Simulation summary

According to r2SCAN+SOC, a neutral Ta vacancy (site 2 of 2) in Ta3Mo [Immm] (36-atom cell, Ta-rich) (remark: doubtful: it includes the strain energy of another functional's geometry) has an E_f of 3.56 eV. According to DFT (PBEsol), InAlTe3(001) [#14] (11.1 Å film) has a calculated band gap E_g of 0.84 eV. According to mBEEF, Au_Ir in ZrIr2Zn [#225] (1 in 16) has a N(E) within ~0.4 eV of E_F of 0.341 states/eV per atom. According to r2SCAN+rVV10, H2CoO2 [#164] has a lattice parameter along the a axis of 3.120 Å, a unit cell dimension c of 4.512 Å, a ρ_calc of 4.058 g/cm³, a nearest-neighbor distance averaged over all atoms of 1.192 Å and an avg. interlayer spacing of 4.511 Å. Experimentally, it has a = 3.2, c = 4.7 Å (CdI2 type) and a density of 3.81 g/cm³ (β, C6 type). At the r2SCAN+rVV10 level, S_Br in BeCu2Br4 [#121] (1 in 20) shows a total spin moment m_s of the cell of 1 μB and a maximum local spin moment of 0.212 μB. According to SCAN+rVV10, neutral Vac_Te (next to 2 Be and 2 Zn) in BeZn6S4Te3 [#8] (28-atom cell, from the pure elements) (remark: doubtful: it includes the strain energy of another functional's geometry) has an E_f of 3.40 eV. According to DFT (PBEsol), Hf3Zn2 [#123] has a second-order elastic constant C33 of 140.5 GPa, a second-order elastic constant C44 of 90.03 GPa, a Poisson's ratio from the Hill-averaged bulk and shear moduli of 0.317, an aggregate compressional wave velocity V_P of 3.965 km s⁻¹, a transverse acoustic velocity v_T in polycrystalline form of 2.051 km s⁻¹ and a Debye temperature from elastic constants of 259.8 K. At the EV93 level, CdZn7O8 [P3m1] shows a calculated maximum gap around the Fermi energy of 0.594 eV and a calculated gap between the highest occupied and lowest unoccupied levels of 0.594 eV.